Q: What does r2SCAN+rVV10 give for W6NiGa (Pm-3)?
A: The electronic density of states near the Fermi level (within about 0.2 eV) is 0.521 states/eV per atom.

Task: estimate the HSE result for AlB4N2P3 (No. 160).
Answer: electronic density of states near the Fermi level (within about 0.2 eV) 0.105 states/eV per atom

Task: estimate the BEEF-vdW result for Hf3NbRu3Co (No. 38) (lattice fixed to that of Ti3NbRu3Co).
Answer: electronic density of states near the Fermi level (within about 0.2 eV) 0.728 states/eV per atom

Task: estimate the rev-vdW-DF2 result for 1T-titanium disulphide (under uniaxial strain of +1% in the [0001] direction).
Answer: electronic density of states near the Fermi level (within about 0.2 eV) 0.176 states/eV per atom, mean Fermi speed 2.929 10⁵ m/s, E(ε) − E(0) 0.048 meV/atom and uniaxial stress (tension positive) 0.353 GPa

Task: estimate the r²SCAN result for indium monobismuthide (No. 225).
Answer: electronic density of states near the Fermi level (within about 0.2 eV) 0.627 states/eV per atom and mean Fermi speed 10.72 10⁵ m/s

Q: What does DFT-LDA give for Ta5Ag3 (No. 12) (biaxially strained by +1.6% in the (010) plane)?
A: The electronic density of states near the Fermi level (within about 0.2 eV) is 0.866 states/eV per atom.

Task: estimate the AM05 result for Hf3B2N (P-3m1) (-1.2% uniaxial strain along [0001]).
Answer: electronic density of states near the Fermi level (within about 0.2 eV) 0.255 states/eV per atom

Task: estimate the HISS result for HfZrTaS6 (Cm).
Answer: electronic density of states near the Fermi level (within about 0.2 eV) 0.222 states/eV per atom

Q: What does rVV10+SOC give for LaIBr (No. 11)?
A: The electronic density of states near the Fermi level (within about 0.2 eV) is 0.757 states/eV per atom.

Task: estimate the HISS result for CoPtNi2Cu4 (No. 107).
Answer: electronic density of states near the Fermi level (within about 0.2 eV) 0.277 states/eV per atom, near-EF spin polarization -10.85 % and largest atomic spin magnetic moment 2.517 μB

Q: What does PBEsol+SOC give for Rb2CuVCl6 (No. 164)?
A: The electronic density of states near the Fermi level (within about 0.2 eV) is 0.650 states/eV per atom, the largest atomic spin magnetic moment is 1.947 μB and the max. abs. orbital moment on a single atom is 0.065 μB.

Task: estimate the PBEsol+SOC result for UPSe (No. 129).
Answer: electronic density of states near the Fermi level (within about 0.2 eV) 1.548 states/eV per atom, largest atomic spin magnetic moment 1.442 μB and max. abs. orbital moment on a single atom 1.955 μB
In the lab, UPSe (P4/nmm) shows an ordered moment of 1.4 μB (ZrSiS type, for U).

Q: What does BLYP give for NbIr2Al (No. 225)?
A: The electronic density of states near the Fermi level (within about 0.2 eV) is 1.462 states/eV per atom and the mean Fermi speed is 2.252 10⁵ m/s.

Task: estimate the HSE result for VSeTe (No. 156).
Answer: electronic density of states near the Fermi level (within about 0.2 eV) 0.381 states/eV per atom, near-EF spin polarization 54.01 % and largest atomic spin magnetic moment 1.762 μB

Task: estimate the r2SCAN+SOC result for Zr2InC MAX phase.
Answer: electronic density of states near the Fermi level (within about 0.2 eV) 0.264 states/eV per atom

Task: estimate the r²SCAN result for Cu2SnAs2 (No. 122).
Answer: electronic density of states near the Fermi level (within about 0.2 eV) 0.063 states/eV per atom